Simulation summary

Formula  Symmetry  Case  Method  Remark  Result
Sc4Ni2In3Si  Pm, #6  -  r²SCAN  -  theoretical density 5.88 g/cc; formation energy with respect to competing phases 100 meV atom⁻¹; cohesive energy (E_coh) 4.30 eV per atom; density of states at the Fermi energy 0.53 per eV per atom
MgVO2  P4/mmm, #123  -  r2SCAN+U  -  incompressibility 177 GPa
TlNiO3 (thallium nickelate)  Pnma, #62  (121) facet  r²SCAN  -  work function Φ 6.04 eV
Y6Al2O  Fm-3m  -  r²SCAN  -  atomic volume 24.3 Å^3/atom
Cu3ScO3  P2, #3  -  r²SCAN  -  atomic volume 12.3 Å^3/atom
Cu2GeSiO6  Pmma, #51  -  r2SCAN+U  -  calculated band-gap energy 2.67 eV
CdTe2  Pa-3, #205  -  r2SCAN+rVV10  -  theoretical density 6.62 g/cc; formation energy with respect to competing phases 39 meV atom⁻¹; cohesive energy (E_coh) 2.42 eV per atom
MnAuNbS4  P-3m1, #164  -  r2SCAN+rVV10  the magnetic order is undecided  largest atomic magnetic moment 3.31 Bohr magnetons; μ_0M_s 0.31 T; unsigned degree of spin polarisation at EF 47 %; energy by which FM order is favored over the best competing order 0.0 meV per magnetic atom
In2Sn2S5  Pmc21  -  r2SCAN+rVV10  -  ΔEf -0.65 eV per atom
Fe4Rh3Ir9  Pm-3m, #221  -  r²SCAN  -  largest atomic magnetic moment 3.25 Bohr magnetons; μ_0M_s 0.00 T; unsigned degree of spin polarisation at EF 0.00 %; energy by which FM order is favored over the best competing order -40 meV per magnetic atom
CrP2N5  P-1, #2  -  r2SCAN+rVV10  the magnetic order is undecided  largest atomic magnetic moment 3.05 Bohr magnetons; μ_0M_s 0.15 T; energy by which FM order is favored over the best competing order -4 meV per magnetic atom
Cr4Ti5Si3O20  C2  -  r2SCAN+U  -  incompressibility 162 GPa